Calculated properties

NbTiBaKO6 (R3m, No. 160)
functional: r2SCAN
energy of formation: -3.09 eV/atom

MnFe2O5 (Cmcm)
functional: r2SCAN+U
energy of formation: -1.70 eV/atom

N3H12PbBiGe2Te4F4 (R3m, No. 160)
functional: optB86b-vdW
energy of formation: -0.76 eV/atom

Y2Zr3N6 (C2/m)
functional: r2SCAN
energy of formation: -1.83 eV/atom

KAsS2 (R-3, No. 148)
functional: r2SCAN+rVV10
energy of formation: -0.75 eV/atom

VCu2Te2 (R-3m, No. 166)
functional: r2SCAN+rVV10
energy of formation: -0.26 eV/atom

NiCa4O5 (C2/m, No. 12)
functional: r2SCAN
energy of formation: -2.75 eV/atom

NiPdO3 (R3c)
functional: r2SCAN+U
energy of formation: -0.83 eV/atom

WBi4O8Te (Ima2, No. 46)
functional: r2SCAN
energy of formation: -1.52 eV/atom

C2H2B3N3 (R3m, No. 160)
functional: r2SCAN+rVV10
energy of formation: -0.89 eV/atom

Ca (Im-3m)
functional: r2SCAN
energy of formation: 0.02 eV/atom

hafnium oxysulfide (P4/nmm, No. 129)
functional: HSE06
energy of formation: -2.65 eV/atom